{"formula": "Ta2NbSi6", "sg": "C222", "case": "+2.25% shear strain between [100] and [001]", "xc": "PET-OMAD-S (machine-learned potential)", "E_strain [meV/atom]": 2.647, "shear stress [GPa]": 2.667}